AuCu7 (Fm-3m, cubic) was studied in EAM (force field), where its Voigt–Reuss–Hill shear modulus equals 26.66 GPa, its Hill-averaged Young's modulus equals 73.98 GPa, its C11 equals 122.7 GPa, its C12 equals 103.5 GPa, its C44 equals 51.22 GPa and its polycrystalline Poisson's ratio ν (Hill average) equals 0.388. Sr2CuGe (R3m, rhombohedral) was studied in SevenNet-0 (machine-learned potential), where its Voigt–Reuss–Hill shear modulus equals 6.33 GPa, its Hill-averaged Young's modulus equals 16.53 GPa, its C11 equals 42.66 GPa, its C12 equals 12.10 GPa, its C13 equals 5.67 GPa and its C33 equals 14.76 GPa. Nb4Au (C2/m, monoclinic) was studied in MACE-MPA-0 (machine-learned potential), where its Voigt–Reuss–Hill shear modulus equals 55.78 GPa, its Hill-averaged Young's modulus equals 153.2 GPa, its polycrystalline Poisson's ratio ν (Hill average) equals 0.373, its polycrystalline longitudinal sound velocity equals 5.133 km s⁻¹, its shear sound speed (polycrystalline) equals 2.307 km s⁻¹ and its Debye temperature from elastic wave velocities equals 295.5 K. Within PET-OMat-S (machine-learned potential), NbVPd8 (Cmmm, orthorhombic) is found to have a Voigt–Reuss–Hill shear modulus of 56.71 GPa, a Hill-averaged Young's modulus of 152.5 GPa, a polycrystalline Poisson's ratio ν (Hill average) of 0.345, a polycrystalline longitudinal sound velocity of 4.721 km s⁻¹, a shear sound speed (polycrystalline) of 2.298 km s⁻¹ and a Debye temperature from elastic wave velocities of 309.0 K. YGaN2 (P3m1) (on the lattice of YAlN2) was studied in PET-OMat-S (machine-learned potential), where its Voigt–Reuss–Hill shear modulus equals 25.51 GPa, its Hill-averaged Young's modulus equals 71.99 GPa, its C11 equals 181.3 GPa, its C12 equals 98.18 GPa, its C13 equals 115.0 GPa and its C33 equals 199.0 GPa. Within MACE-MPA-0+D3(BJ) (machine-learned potential), Ca2O2BrCl (C2/m, monoclinic) is found to have a Voigt–Reuss–Hill shear modulus of 16.32 GPa, a Hill-averaged Young's modulus of 41.18 GPa, a maximum phonon frequency at Γ (simulation cell) of 953.0 cm⁻¹, an enthalpy of mixing ΔH_mix from the C2/m end members CaOCl and CaOBr of -0.091 meV per atom and a polycrystalline Poisson's ratio ν (Hill average) of 0.262. Within MACE-MPA-0 (machine-learned potential), Rb2SrOsO6 (Fm-3m, cubic) is found to have a Voigt–Reuss–Hill shear modulus of 29.70 GPa, a Hill-averaged Young's modulus of 77.19 GPa, a C11 of 131.4 GPa, a C12 of 30.49 GPa, a C44 of 20.52 GPa and a polycrystalline Poisson's ratio ν (Hill average) of 0.299. Within PET-MAD-S 1.6 (machine-learned potential), Ca3Hf2ZrN6 (C2/m, monoclinic) is found to have a Voigt–Reuss–Hill shear modulus of 135.7 GPa, a Hill-averaged Young's modulus of 323.2 GPa, a maximum phonon frequency at Γ (simulation cell) of 630.8 cm⁻¹, an enthalpy of mixing ΔH_mix from the R-3m end members CaHfN2 and CaZrN2 of 0.773 meV per atom, a polycrystalline Poisson's ratio ν (Hill average) of 0.191 and a polycrystalline longitudinal sound velocity of 7.153 km s⁻¹. Cs2CdSnI6 (Fm-3m) was studied in BEEF-vdW, where its Voigt–Reuss–Hill shear modulus equals 7.36 GPa, its Hill-averaged Young's modulus equals 19.18 GPa, its C11 equals 28.45 GPa, its C12 equals 10.13 GPa and its C44 equals 6.35 GPa. Within MACE-MPA-0 (machine-learned potential), PbSi7C2Ge6 (Imm2, orthorhombic) is found to have a Voigt–Reuss–Hill shear modulus of 27.39 GPa, a Hill-averaged Young's modulus of 73.11 GPa, a polycrystalline Poisson's ratio ν (Hill average) of 0.335, a polycrystalline longitudinal sound velocity of 4.900 km s⁻¹, a shear sound speed (polycrystalline) of 2.442 km s⁻¹ and a Debye temperature from elastic wave velocities of 303.0 K. Within PET-OMAD-S (machine-learned potential), Li2SrGeSe2S2 (Fmm2, orthorhombic) is found to have a Voigt–Reuss–Hill shear modulus of 20.36 GPa, a Hill-averaged Young's modulus of 51.68 GPa, a polycrystalline Poisson's ratio ν (Hill average) of 0.269, a polycrystalline longitudinal sound velocity of 4.133 km s⁻¹, a shear sound speed (polycrystalline) of 2.322 km s⁻¹ and a Debye temperature from elastic wave velocities of 275.5 K. Within MACE-MPA-0 (machine-learned potential), La2AlSi (Pmc21, orthorhombic) is found to have a Voigt–Reuss–Hill shear modulus of 30.35 GPa, a Hill-averaged Young's modulus of 75.17 GPa, a polycrystalline Poisson's ratio ν (Hill average) of 0.238, a polycrystalline longitudinal sound velocity of 4.159 km s⁻¹, a shear sound speed (polycrystalline) of 2.438 km s⁻¹ and a Debye temperature from elastic wave velocities of 268.0 K.